Simulation summary

1. La2Co4InGe3 (P-4m2): r2SCAN + SOC magneto-crystalline anisotropy energy density K_MCA 0.026 MJ/m³, E_MCA 0.0073 meV per magnetic atom
2. CsCr(NH3)6(ClO4)2Cl2 (R-3): r2SCAN + SOC magneto-crystalline anisotropy energy density K_MCA -0.0022 MJ/m³, E_MCA -0.0056 meV per magnetic atom
3. V2Co3Ir3 (Pmmm): r2SCAN + SOC magneto-crystalline anisotropy energy density K_MCA 2.57 MJ/m³, E_MCA 0.53 meV per magnetic atom
4. Eu(SCN)2 (C2/c): r2SCAN + SOC magneto-crystalline anisotropy energy density K_MCA 0.071 MJ/m³, E_MCA 0.057 meV per magnetic atom
5. CoPt3 (P63/mmc): r2SCAN + SOC magneto-crystalline anisotropy energy density K_MCA 4.18 MJ/m³, E_MCA 1.5 meV per magnetic atom, anisotropy field B_a 16 T, magnetic hardness parameter 3.57, theoretical maximum energy product 82 kJ/m³, magnetic polarization J (spin only) 0.64 T [experiment: Co0.25Pt0.75 (alloy, disordered fcc, Fm-3m): magnetic anisotropy constant 0.25 MJ/m³ (perpendicular anisotropy energy, (111)-textured 200 Å-class film grown at 200 °C on Pt underlayer); CoPt3 (Pm-3m): saturation magnetisation 0.377 T]
6. Ni5RuPt4 (P4/mmm): r2SCAN + SOC magneto-crystalline anisotropy energy density K_MCA -0.051 MJ/m³, E_MCA -0.014 meV per magnetic atom
7. FeRhSi (P4/nmm): r2SCAN + SOC magneto-crystalline anisotropy energy density K_MCA -0.093 MJ/m³, E_MCA -0.022 meV per magnetic atom
8. Zr2WCo3 (R-3m): r2SCAN + SOC magneto-crystalline anisotropy energy density K_MCA -0.061 MJ/m³, E_MCA -0.012 meV per magnetic atom
9. Cr2FeB2 (Immm): r2SCAN + SOC magneto-crystalline anisotropy energy density K_MCA 0.083 MJ/m³, E_MCA 0.0077 meV per magnetic atom
10. ScFe2BP (I4mm): r2SCAN + SOC magneto-crystalline anisotropy energy density K_MCA -0.26 MJ/m³, E_MCA -0.050 meV per magnetic atom
11. V6Cr5Ni (Immm): r2SCAN + SOC magneto-crystalline anisotropy energy density K_MCA 0.036 MJ/m³, E_MCA 0.0031 meV per magnetic atom
12. Hf3Mn2Fe7 (R-3m): r2SCAN + SOC magneto-crystalline anisotropy energy density K_MCA -1.99 MJ/m³, E_MCA -0.23 meV per magnetic atom
13. Sc2Co3Al (P63/mmc): r2SCAN + SOC magneto-crystalline anisotropy energy density K_MCA 0.20 MJ/m³, E_MCA 0.037 meV per magnetic atom, anisotropy field B_a 1.1 T, magnetic hardness parameter 1.06, theoretical maximum energy product 45 kJ/m³
14. FeNi14Zn (Amm2): r2SCAN + SOC magneto-crystalline anisotropy energy density K_MCA 0.076 MJ/m³, E_MCA 0.0054 meV per magnetic atom
15. InVSe3 (P2_1/m): r2SCAN + SOC magneto-crystalline anisotropy energy density K_MCA 0.016 MJ/m³, E_MCA 0.012 meV per magnetic atom
16. Fe3NiB2 (Fmm2): r2SCAN + SOC magneto-crystalline anisotropy energy density K_MCA 0.072 MJ/m³, E_MCA 0.0081 meV per magnetic atom